Calculated properties

crystal & case & functional & remark & reverse activation barrier from the separately adsorbed products [eV] \\
\hline
the reaction SiH3CH3* → CH3* + SiH3* on Si-terminated NiSi2(111) precovered with 9.5 Cl per nm² & 1.15 nm² cell & rev-vdW-DF2 & this method missed its lab check on clean surfaces' barriers; the surface itself rearranges; the layer rearranges into a higher form than its reference, and a lower one may exist; the barrier may be too high, as the path starts above the reactants' lowest state & 1.97 \\